First-principles data

With DFT-PBEsol, we obtain for La at the bcc Mo Σ5 (310)[001] symmetric tilt GB (one solute atom per 0.78 nm²) (remark: the same calculation in r2SCAN missed its lab check) a segregation energy from a substitutional site in bulk Mo (negative if bound) (most stable site) of -1.58 eV.